{"formula": "Zr-Au-Zn compound Zr₃AuZn₈", "sg": "R3m", "xc": "r2SCAN", "n(Zr 4d) per atom summed over filled states": 3.6, "zirconium 4d band centre (filled states only, Fermi level at zero) [eV]": -1.93, "n(Au 5d) per atom summed over filled states": 9.7, "gold 5d band centre (filled states only, Fermi level at zero) [eV]": -5.16, "n(Zn 3d) per atom summed over filled states": 9.9, "zinc 3d band centre (filled states only, Fermi level at zero) [eV]": -7.75}
{"formula": "Mn₃SiO₄F₂", "sg": "Pnma", "xc": "r²SCAN+U", "maximum spin moment within an atomic sphere [μ_B]": 4.22, "avg. spin splitting (VBM − 1 eV to VBM) [eV]": 0.014, "average spin splitting within 1 eV above the conduction band minimum [eV]": 0.007, "energy difference E_non-AM − E_AM between the most stable non-altermagnetic and altermagnetic orders [meV per magnetic atom]": 4.7}
{"formula": "Na-Au-Sn compound Na₃Au₂Sn₄", "sg": "C2/m", "xc": "r2SCAN", "n(Au 5d) per atom summed over filled states": 9.7, "gold 5d band centre (filled states only, Fermi level at zero) [eV]": -4.56, "n(Sn 5s) per atom summed over filled states": 1.5, "tin 5s band centre (filled states only, Fermi level at zero) [eV]": -7.44, "n(Sn 5p) per atom summed over filled states": 3.0, "tin 5p band centre (filled states only, Fermi level at zero) [eV]": -2.71}
{"formula": "Y-Sc-Rh compound YSc₃Rh₂", "sg": "Pmc2₁", "xc": "r2SCAN", "B_0 [GPa]": 85}
{"formula": "La₅AlSi₂ (lanthanum aluminum silicide)", "sg": "I4/mcm", "xc": "r2SCAN", "rigidity modulus [GPa]": 24.2, "elastic modulus [GPa]": 61.5, "Poisson ratio (ν)": 0.27, "mass density [g/cm3]": 5.48, "bulk modulus (K) [GPa]": 43.0, "universal anisotropy": 0.37}
{"formula": "A-site-ordered perovskite LaCu₃Ru₄O₁₂", "xc": "r2SCAN", "on-site magnetic moment m_Cu [μ_B]": -0.42, "on-site magnetic moment m_Ru [μ_B]": 0.83, "on-site magnetic moment m_O [μ_B]": 0.07}
{"formula": "Sr-Mg-Ag-Sn compound Sr₂MgAg₄Sn₃", "sg": "P4̄m2", "xc": "r2SCAN", "average Bader volume of Sr [Å3]": 20.9, "average Bader volume of Mg [Å3]": 8.7, "average Bader volume of Ag [Å3]": 27.6, "average Bader volume of Sn [Å3]": 30.1}
{"formula": "Sc₆CAs₂", "sg": "P2₁/c", "xc": "r2SCAN", "plasma energy ħω_p [eV]": 1.36, "√⟨v_F²⟩ [×10⁵ m/s]": 1.59, "ρ·λ [×10⁻¹⁶ Ω m²]": 47.1, "lowest plasma frequency ω_p [eV]": 1.23, "plasma frequency along the direction where it is highest [eV]": 1.42, "ρ × λ (best axis) [×10⁻¹⁶ Ω m²]": 40.6}